Simulation summary

HSE06 run on β-gallium oxide (C2/m, no. 12), V(Ga)-F(O), CN(Ga site) = 4 O at 1.84 Å on average, CN(O site) = 3 Ga at 1.91 Å on average, total moment 2 μ_B in the 0 charge state and 1 μ_B in the -1 charge state (remark: the carrier changes its orbital on the way; the host also self-traps holes; from an extrapolated curve; such barriers missed their lab check, and real ones can be far lower) finished: height of the crossing point above the initial-state minimum in the configuration coordinate diagram, hole capture at q = -1 = 0.00 eV
DD-r²SCAN run on cubic indium oxide, Mg(In) center, In site with 6 O ligands, mean bond length 2.19 Å, net spin moment 1 μB when the charge is 0 and 0 μB when it is -1, metastable geometry at charge -1 (remark: the same atoms are lower as another defect; such barriers missed their lab check, and real ones can be far lower) finished: classical electron-capture energy barrier from the crossing of the configuration-coordinate curves, initial charge 0 = 0.09 eV
r²SCAN run on monoclinic hafnium oxide, Fᵢ-Ca(Hf), total spin moment of 1 μB in the -2 charge state and 0 μB in the -3 charge state, with a metastable structure in the -3 charge state (remark: one charge is never the lowest (negative U); such barriers missed their lab check, and real ones can be far lower) finished: classical electron-capture energy barrier from the crossing of the configuration-coordinate curves, initial charge -2 = 0.23 eV
HSE06 run on wurtzite GaN (P63mc), As on N's site next to interstitial N, net spin 0 μB at charge +3 and 1 μB at charge +2 (remark: it has rearranged away from the named sites; one charge is never the lowest (negative U); one vibration describes it poorly; such barriers missed their lab check, and real ones can be far lower) finished: height of the crossing point above the initial-state minimum in the configuration coordinate diagram, hole capture at q = +2 = 0.00 eV
HISS run on aluminum nitride (AlN), P(Al) center, spin magnetic moments of 1 and 0 μB in charge states -1 and -2, respectively (remark: one charge is never the lowest (negative U); such barriers missed their lab check, and real ones can be far lower) finished: classical electron-capture energy barrier from the crossing of the configuration-coordinate curves, initial charge -1 = 0.08 eV, ΔE_b for e⁻ capture (Marcus), initial charge state -1 = 0.09 eV
r²SCAN run on α-quartz silica, V(Si)-Zr(Si), spin magnetic moments of 1 and 0 μB in charge states -1 and -2, respectively (remark: the same atoms are lower as another defect; it has rearranged away from the named sites; such barriers missed their lab check, and real ones can be far lower) finished: classical electron-capture energy barrier from the crossing of the configuration-coordinate curves, initial charge -1 = 0.33 eV, ΔE_b for e⁻ capture (Marcus), initial charge state -1 = 0.46 eV, Marcus hole-capture barrier, q = -2 = 0.61 eV
DD-r²SCAN run on carbon (C) (Fd3̄m, no. 227), V(C)-As(C), spin magnetic moments of 2 and 1 μB in charge states +1 and 0, respectively (remark: the carrier changes its orbital on the way; such barriers missed their lab check, and real ones can be far lower) finished: height of the crossing point above the initial-state minimum in the configuration coordinate diagram, hole capture at q = 0 = 1.19 eV, Marcus hole-capture barrier, q = 0 = 1.03 eV
DD-r²SCAN run on silicon (Si), Se(Si)-Pt(Si), spin magnetic moments of 1 and 2 μB in charge states +1 and 0, respectively (remark: the spin is unsure; from an extrapolated curve; such barriers missed their lab check, and real ones can be far lower) finished: classical electron-capture energy barrier from the crossing of the configuration-coordinate curves, initial charge +1 = 0.29 eV, height of the crossing point above the initial-state minimum in the configuration coordinate diagram, hole capture at q = 0 = 0.58 eV
HSE06 run on A-type lanthanum oxide, Cr(La) center, total spin moment of 4 μB in the -1 charge state and 5 μB in the -2 charge state, with a metastable structure in the -1 charge state (remark: one charge is never the lowest (negative U); the spin is unsure; the host also self-traps holes; such barriers missed their lab check, and real ones can be far lower) finished: height of the crossing point above the initial-state minimum in the configuration coordinate diagram, hole capture at q = -2 = 1.90 eV, Marcus hole-capture barrier, q = -2 = 1.79 eV
DD-r²SCAN run on alpha-Al2O3 (R-3c), interstitial Pt, net spin 0 μB at charge +4 and 1 μB at charge +3 (remark: the same atoms are lower as another defect; an unsure charge correction; such barriers missed their lab check, and real ones can be far lower) finished: height of the crossing point above the initial-state minimum in the configuration coordinate diagram, hole capture at q = +3 = 0.25 eV, Marcus hole-capture barrier, q = +3 = 0.19 eV
HSE06 run on zinc-blende SiGe (F-43m), interstitial Cu, an ordered alloy, net spin 0 μB at charge +1 and 1 μB at charge 0 (remark: such barriers missed their lab check, and real ones can be far lower) finished: classical electron-capture energy barrier from the crossing of the configuration-coordinate curves, initial charge +1 = 0.97 eV, ΔE_b for e⁻ capture (Marcus), initial charge state +1 = 0.47 eV
r²SCAN run on gallium phosphide (GaP), Pt(Ga) center, spin magnetic moments of 2 and 3 μB in charge states +1 and 0, respectively (remark: the spin is unsure; from an extrapolated curve; such barriers missed their lab check, and real ones can be far lower) finished: height of the crossing point above the initial-state minimum in the configuration coordinate diagram, hole capture at q = 0 = 0.04 eV
r²SCAN run on 4H-silicon carbide (P6₃mc, no. 186), Fᵢ-Cl(C), hexagonal C site, spin moment 0 μB in charge state 0 and 1 μB in charge state -1, metastable in charge state 0 (remark: a lower electronic state was found; the carrier changes its orbital on the way; such barriers missed their lab check, and real ones can be far lower) finished: classical electron-capture energy barrier from the crossing of the configuration-coordinate curves, initial charge 0 = 0.06 eV, ΔE_b for e⁻ capture (Marcus), initial charge state 0 = 0.05 eV, Marcus hole-capture barrier, q = -1 = 2.24 eV
HSE06 run on gallium arsenide (GaAs), Hᵢ-N(As), total spin moment of 1 μB in the 0 charge state and 0 μB in the -1 charge state, with a metastable structure in the -1 charge state (remark: from an extrapolated curve; such barriers missed their lab check, and real ones can be far lower) finished: height of the crossing point above the initial-state minimum in the configuration coordinate diagram, hole capture at q = -1 = 0.83 eV
DD-r²SCAN run on CaF2 (Fm-3m), Y on Ca's site, net spin 0 μB at charge +1 and 1 μB at charge 0 (remark: one charge is never the lowest (negative U); from an extrapolated curve; such barriers missed their lab check, and real ones can be far lower) finished: classical electron-capture energy barrier from the crossing of the configuration-coordinate curves, initial charge +1 = 0.01 eV, ΔE_b for e⁻ capture (Marcus), initial charge state +1 = 0.02 eV
DD-r²SCAN run on monoclinic ZrO2 (P21/c), Pt on Zr's site, net spin 1 μB at charge -1 and 0 μB at charge -2, in a metastable form at charge -2 (remark: one charge is never the lowest (negative U); the host also self-traps holes; such barriers missed their lab check, and real ones can be far lower) finished: height of the crossing point above the initial-state minimum in the configuration coordinate diagram, hole capture at q = -2 = 2.30 eV, Marcus hole-capture barrier, q = -2 = 1.84 eV
HSE06 run on HZO (HfZrO₄) (Pc, no. 7), V(Zr)-V(O), 2Hf+1Zr-coordinated O site (mean 2.11 Å), net spin polarization 1 μB in the +1 charge state and 0 μB in the 0 charge state, 0 state taken in its metastable configuration (remark: the host also self-traps holes; such barriers missed their lab check, and real ones can be far lower) finished: height of the crossing point above the initial-state minimum in the configuration coordinate diagram, hole capture at q = 0 = 0.00 eV, Marcus hole-capture barrier, q = 0 = 0.00 eV
r²SCAN run on rhombohedral lanthanum aluminate, N(O) center, spin magnetic moments of 1 and 0 μB in charge states +4 and +3, respectively (remark: it has rearranged away from the named sites; one charge would lose its carrier to a band; such barriers missed their lab check, and real ones can be far lower) finished: classical electron-capture energy barrier from the crossing of the configuration-coordinate curves, initial charge +4 = 2.05 eV
HSE06 run on β-silicon nitride, Si(N)-B(Si), N site with 3 Si ligands, mean bond length 1.74 Å, net spin moment 1 μB when the charge is -1 and 0 μB when it is -2, metastable geometry at charge -1 (remark: one charge is never the lowest (negative U); the same atoms are lower as another defect; such barriers missed their lab check, and real ones can be far lower) finished: classical electron-capture energy barrier from the crossing of the configuration-coordinate curves, initial charge -1 = 0.58 eV, ΔE_b for e⁻ capture (Marcus), initial charge state -1 = 0.43 eV, Marcus hole-capture barrier, q = -2 = 1.71 eV
HISS run on cubic yttrium oxide (Ia3̄, no. 206), Sn(Y) center, Y site with 6 O ligands, mean bond length 2.28 Å, net spin moment 0 μB when the charge is +1 and 1 μB when it is 0 (remark: one charge is never the lowest (negative U); the host also self-traps holes; such barriers missed their lab check, and real ones can be far lower) finished: height of the crossing point above the initial-state minimum in the configuration coordinate diagram, hole capture at q = 0 = 2.00 eV
HSE06 run on IGZO (InGaZnO₄) (P2/m, no. 10), N(O)-Li(Zn), cation-ordered model, O sublattice site surrounded by 2 Ga + 2 Zn at 2.03 Å on average, spin moment 1 μB at charge +3 and 2 μB at charge +2, higher-energy local minimum at charge +3 (remark: it has rearranged away from the named sites; one charge is never the lowest (negative U); one charge would lose its carrier to a band; from an extrapolated curve; such barriers missed their lab check, and real ones can be far lower) finished: classical electron-capture energy barrier from the crossing of the configuration-coordinate curves, initial charge +3 = 0.37 eV, ΔE_b for e⁻ capture (Marcus), initial charge state +3 = 0.51 eV, Marcus hole-capture barrier, q = +2 = 0.39 eV
HSE06 run on magnesium oxide (MgO), Hᵢ center, spin magnetic moments of 1 and 0 μB in charge states 0 and -1, respectively (remark: one charge is never the lowest (negative U); such barriers missed their lab check, and real ones can be far lower) finished: classical electron-capture energy barrier from the crossing of the configuration-coordinate curves, initial charge 0 = 0.02 eV, ΔE_b for e⁻ capture (Marcus), initial charge state 0 = 0.03 eV, height of the crossing point above the initial-state minimum in the configuration coordinate diagram, hole capture at q = -1 = 1.09 eV, Marcus hole-capture barrier, q = -1 = 0.64 eV